DFT results

formula & system & theory & remark & calculated mean energy of the lowest majority-spin Mo d level in the gap (above the valence band edge) [eV] & calculated bottom of the lowest majority-spin Mo d level in the gap (above the valence band edge) [eV] & calculated top of the lowest majority-spin Mo d level in the gap (above the valence band edge) [eV] & filling of the lowest majority-spin Mo d level in the gap [%] & share on Mo of the lowest majority-spin Mo d level in the gap [%] \\
\hline
bulk SnO$_2$ (P42/mnm) in which Mo substitutes for 4.17 mol% of the Sn (dopant density 1.1×10²¹ cm⁻³) & without spin-orbit coupling, periodic arrangement of neutral dopant atoms, undoped bulk r2SCAN cell dimensions & HSE06 on r2SCAN geometries & not checked against measurements & 1.34 & 1.34 & 1.35 & 100 & 75 \\